Simulation summary

At the scalar-relativistic ωB97M-V level, an isolated neutral Si–Pb atom pair (lowest electronic state found, relative to the separated-atom limit) (remark: not checked against measurements) shows an interaction energy (0.25 Å apart) of 10676.9 eV, an interaction energy (0.3 Å apart) of 6863.6 eV, an interaction energy (0.35 Å apart) of 4640.8 eV, an interaction energy (0.4 Å apart) of 3245.0 eV, an interaction energy (0.45 Å apart) of 2317.3 eV and an interaction energy (0.5 Å apart) of 1688.8 eV.

According to scalar-relativistic CCSD(T), an isolated neutral Co–Tc atom pair (lowest electronic state found, relative to the separated-atom limit) (remark: not checked against measurements; less sure, as one determinant describes the pair poorly) has an interaction energy (0.9 Å apart) of 174.0 eV, an interaction energy (1.2 Å apart) of 35.42 eV, an interaction energy (1.5 Å apart) of 5.922 eV, an interaction energy (1.8 Å apart) of -0.175 eV and an interaction energy (2 Å apart) of -1.152 eV.

At the scalar-relativistic LDA level, an isolated neutral He–Si atom pair (lowest electronic state found, relative to the separated-atom limit) (remark: not checked against measurements) shows an interaction energy (0.05 Å apart) of 5836.2 eV, an interaction energy (0.07 Å apart) of 3751.5 eV, an interaction energy (0.1 Å apart) of 2257.2 eV, an interaction energy (0.125 Å apart) of 1594.9 eV, an interaction energy (0.15 Å apart) of 1177.4 eV and an interaction energy (0.2 Å apart) of 705.1 eV.

According to scalar-relativistic CCSD(T), a free pair of neutral calcium atoms (lowest electronic state found, relative to the separated-atom limit) (remark: not checked against measurements) has an interaction energy (1.2 Å apart) of 48.02 eV, an interaction energy (1.3 Å apart) of 34.76 eV, an interaction energy (1.4 Å apart) of 25.44 eV, an interaction energy (1.5 Å apart) of 18.77 eV, an interaction energy (1.8 Å apart) of 8.406 eV and an interaction energy (2 Å apart) of 5.528 eV.

At the scalar-relativistic CCSD(T) level, an isolated neutral Ne–In atom pair (lowest electronic state found, relative to the separated-atom limit) (remark: not checked against measurements) shows an interaction energy (3 Å apart) of 0.037 eV.

At the scalar-relativistic LDA level, an isolated neutral Cl–Ir atom pair (lowest electronic state found, relative to the separated-atom limit) (remark: not checked against measurements) shows an interaction energy (0.3 Å apart) of 7598.7 eV, an interaction energy (0.35 Å apart) of 5088.8 eV, an interaction energy (0.4 Å apart) of 3518.1 eV, an interaction energy (0.45 Å apart) of 2479.1 eV, an interaction energy (0.5 Å apart) of 1783.6 eV and an interaction energy (0.6 Å apart) of 985.4 eV.

At the scalar-relativistic CCSD(T) level, an isolated neutral Nb–Ir atom pair (lowest electronic state found, relative to the separated-atom limit) (remark: not checked against measurements) shows an interaction energy (1 Å apart) of 229.5 eV.

According to scalar-relativistic PBE0, an isolated neutral O–In atom pair (lowest electronic state found, relative to the separated-atom limit) (remark: not checked against measurements) has an interaction energy (1.8 Å apart) of -3.313 eV.

At the scalar-relativistic r²SCAN level, an isolated pair of neutral Rh and Os atoms (lowest electronic state found, relative to the separate atoms) (remark: not checked against measurements) shows an interaction energy (0.9 Å apart) of 398.9 eV and an interaction energy (1 Å apart) of 238.0 eV.

According to scalar-relativistic CCSD(T), an isolated neutral V–Re atom pair (lowest electronic state found, relative to the separated-atom limit) (remark: not checked against measurements) has an interaction energy (0.4 Å apart) of 4361.3 eV, an interaction energy (0.45 Å apart) of 3041.0 eV, an interaction energy (0.5 Å apart) of 2177.8 eV, an interaction energy (0.6 Å apart) of 1185.0 eV, an interaction energy (0.7 Å apart) of 661.4 eV and an interaction energy (0.8 Å apart) of 370.6 eV.

At the scalar-relativistic ωB97M-V level, an isolated neutral Ne–Ir atom pair (lowest electronic state found, relative to the separated-atom limit) (remark: not checked against measurements) shows an interaction energy (0.25 Å apart) of 7369.4 eV, an interaction energy (0.3 Å apart) of 4713.9 eV, an interaction energy (0.35 Å apart) of 3146.6 eV, an interaction energy (0.4 Å apart) of 2187.8 eV, an interaction energy (0.45 Å apart) of 1565.9 eV and an interaction energy (0.5 Å apart) of 1138.5 eV.

At the scalar-relativistic CCSD(T) level, an isolated neutral Al–Sn atom pair (lowest electronic state found, relative to the separated-atom limit) (remark: not checked against measurements) shows an interaction energy (0.2 Å apart) of 11482.8 eV, an interaction energy (0.25 Å apart) of 7073.2 eV, an interaction energy (0.3 Å apart) of 4701.9 eV, an interaction energy (0.35 Å apart) of 3278.4 eV, an interaction energy (0.45 Å apart) of 1666.5 eV and an interaction energy (0.5 Å apart) of 1228.5 eV.

At the scalar-relativistic r²SCAN level, an isolated neutral Ne–Ti atom pair (lowest electronic state found, relative to the separated-atom limit) (remark: not checked against measurements) shows an interaction energy (0.125 Å apart) of 10901.9 eV, an interaction energy (0.15 Å apart) of 7946.6 eV, an interaction energy (0.2 Å apart) of 4571.1 eV, an interaction energy (0.25 Å apart) of 2849.4 eV, an interaction energy (0.3 Å apart) of 1905.5 eV and an interaction energy (0.35 Å apart) of 1349.6 eV.

According to scalar-relativistic Hartree-Fock, an isolated neutral Ca–Hf atom pair (lowest electronic state found, relative to the separated-atom limit) (remark: not checked against measurements) has an interaction energy (0.3 Å apart) of 8240.6 eV, an interaction energy (0.35 Å apart) of 5491.3 eV, an interaction energy (0.4 Å apart) of 3770.0 eV, an interaction energy (0.45 Å apart) of 2630.6 eV, an interaction energy (0.5 Å apart) of 1877.8 eV and an interaction energy (0.6 Å apart) of 1031.1 eV.

According to scalar-relativistic LDA, an isolated neutral Zr–Ba atom pair (lowest electronic state found, relative to the separated-atom limit) (remark: not checked against measurements) has an interaction energy (0.35 Å apart) of 8483.3 eV, an interaction energy (0.4 Å apart) of 5824.0 eV, an interaction energy (0.45 Å apart) of 4183.7 eV, an interaction energy (0.5 Å apart) of 3105.7 eV, an interaction energy (0.6 Å apart) of 1780.6 eV and an interaction energy (0.7 Å apart) of 1035.1 eV.

At the scalar-relativistic PBE0 level, an isolated neutral He–Rb atom pair (lowest electronic state found, relative to the separated-atom limit) (remark: not checked against measurements) shows an interaction energy (0.3 Å apart) of 657.2 eV, an interaction energy (0.35 Å apart) of 474.9 eV, an interaction energy (0.4 Å apart) of 353.9 eV, an interaction energy (0.45 Å apart) of 267.5 eV, an interaction energy (0.5 Å apart) of 203.8 eV and an interaction energy (0.6 Å apart) of 121.9 eV.

At the scalar-relativistic PBE0 level, an isolated pair of neutral He and Co atoms (lowest electronic state found, relative to the separate atoms) (remark: not checked against measurements) shows an interaction energy (0.25 Å apart) of 758.8 eV, an interaction energy (0.3 Å apart) of 491.2 eV, an interaction energy (0.35 Å apart) of 329.1 eV, an interaction energy (0.4 Å apart) of 227.7 eV, an interaction energy (0.45 Å apart) of 162.3 eV and an interaction energy (0.5 Å apart) of 118.8 eV.

At the scalar-relativistic LDA level, an isolated neutral S–Sb atom pair (lowest electronic state found, relative to the separated-atom limit) (remark: not checked against measurements) shows an interaction energy (2 Å apart) of -4.172 eV and an interaction energy (2.2 Å apart) of -4.844 eV.

According to scalar-relativistic Hartree-Fock, an isolated neutral Cu–Sr atom pair (lowest electronic state found, relative to the separated-atom limit) (remark: not checked against measurements) has an interaction energy (1.2 Å apart) of 48.90 eV, an interaction energy (1.3 Å apart) of 32.51 eV, an interaction energy (1.4 Å apart) of 21.98 eV, an interaction energy (1.5 Å apart) of 15.20 eV, an interaction energy (1.6 Å apart) of 10.81 eV and an interaction energy (1.8 Å apart) of 5.861 eV.

According to scalar-relativistic ωB97M-V, an isolated neutral Ge–Mo atom pair (lowest electronic state found, relative to the separated-atom limit) (remark: not checked against measurements) has an interaction energy (0.3 Å apart) of 8508.4 eV, an interaction energy (0.35 Å apart) of 5724.4 eV, an interaction energy (0.4 Å apart) of 3959.4 eV, an interaction energy (0.45 Å apart) of 2846.4 eV, an interaction energy (0.5 Å apart) of 2098.9 eV and an interaction energy (0.6 Å apart) of 1104.9 eV.

At the scalar-relativistic Hartree-Fock level, an isolated neutral Al–Nb atom pair (lowest electronic state found, relative to the separated-atom limit) (remark: not checked against measurements) shows an interaction energy (1.8 Å apart) of 4.795 eV, an interaction energy (2 Å apart) of 1.755 eV, an interaction energy (2.2 Å apart) of 0.208 eV and an interaction energy (2.4 Å apart) of -0.452 eV.

According to scalar-relativistic PBE0, an isolated pair of neutral Se and Hf atoms (lowest electronic state found, relative to the separate atoms) (remark: not checked against measurements) has an interaction energy (0.8 Å apart) of 494.0 eV and an interaction energy (0.9 Å apart) of 304.4 eV.

At the scalar-relativistic CCSD(T) level, an isolated neutral C–La atom pair (lowest electronic state found, relative to the separated-atom limit) (remark: not checked against measurements) shows an interaction energy (0.5 Å apart) of 691.6 eV, an interaction energy (0.6 Å apart) of 394.6 eV, an interaction energy (0.7 Å apart) of 239.2 eV, an interaction energy (0.8 Å apart) of 150.6 eV, an interaction energy (0.9 Å apart) of 94.61 eV and an interaction energy (1 Å apart) of 57.87 eV.

According to scalar-relativistic Hartree-Fock, an isolated pair of neutral Ni and Bi atoms (lowest electronic state found, relative to the separate atoms) (remark: not checked against measurements) has an interaction energy (0.35 Å apart) of 8191.2 eV, an interaction energy (0.4 Å apart) of 5623.6 eV, an interaction energy (0.45 Å apart) of 3987.3 eV, an interaction energy (0.5 Å apart) of 2873.4 eV, an interaction energy (0.6 Å apart) of 1522.5 eV and an interaction energy (0.7 Å apart) of 853.9 eV.